crystal & system & theory & remark & result \\
\hline
Si(100)-(2×1), with one H on each dimer atom & etch step (*Ge)2(*GeH)SiH + H2O2(g) → (*Ge)(*GeH)SiH(OH) + *Ge(OH) (H2O2 breaking the Si-Ge back bond; Ge in place of three of the site's Si neighbours), 1.18 nm² cell & rev-vdW-DF2//r2SCAN+rVV10 & not checked against measurements & adsorption energy before reaction (negative if bound) -0.26 eV; reaction energy (from the separated reactants to the product) -3.47 eV \\
bare α-quartz SiO2(0001), closed by siloxane bridges & reaction Hf(NEtMe)4 → Hf(NEtMe)3* + NEtMe* (dissociative adsorption), A = 1.44 nm² per surface cell & RPBE//r2SCAN+rVV10 & not checked against measurements & adsorption energy before reaction (negative if bound) 0.55 eV; reaction energy (from the separated reactants to the product, at the best site found) 4.24 eV \\